DFT results

formula & space group & case & method & total magnetic moment per atom [Bohr magnetons per atom] & observed \\
\hline
CuFeSeTe & Pmm2 & -1.6% biaxial strain in the (001) plane & DFT-LDA & 0.00 & - \\
intermetallic Cu$_{3}$Co & No. 44 & - & DFT-LDA & 0.30 & - \\
ordered VS$_{1.5}$Se$_{0.5}$ & - & 2D sheet & HSEsol & 0.33 & - \\
V2Se5 & Cmmm & - & DFT (PBE) & 0.13 & - \\
WReSe$_{4}$ (tungsten rhenium selenide) & No. 187 & - & PBE+D3(BJ) & 0.06 & - \\
intermetallic CrFe$_{2}$Al & No. 225 & - & DFT-LDA & 0.00 & saturation moment per atom 0.417 μB (L21, 4.2 K) \\
Fe$_{2}$CoPtB$_{4}$ (iron cobalt platinum boride) & No. 6 & - & DFT (PBEsol) & 0.12 & - \\
Sr$_{2}$NiGe$_{2}$Si & No. 70 & - & DFT (PBE) & 0.00 & - \\
intermetallic Ir$_{2}$CoAl$_{3}$ & No. 12 & +2.4% uniaxial strain along [010] & DFT (PBEsol) & 0.03 & - \\
intermetallic CoPd & No. 187 & - & DFT-LDA & 1.07 & CoPd (phase not stated): saturation moment per atom 1.16 μB \\
intermetallic CoPtCu$_{6}$ & No. 187 & - & DFT (PBE) & 0.20 & - \\
KCoF3 & P4/mmm & - & DFT (PBEsol) & 0.00 & - \\
PbLaFeTiO$_{6}$ & No. 216 & - & DFT (PBEsol) & 0.10 & - \\
Y$_{2}$NiSi$_{3}$ (yttrium nickel silicide) & No. 191 & - & DFT (PBE) & 0.00 & - \\
HfVS$_{4}$ (hafnium vanadium sulfide) & No. 187 & spins ferromagnetic & DFT (PBEsol) & 0.12 & - \\
VSe$_{2}$ (vanadium selenide) & - & 2D sheet, on the lattice of NbSe2 & DFT-LDA & 0.08 & - \\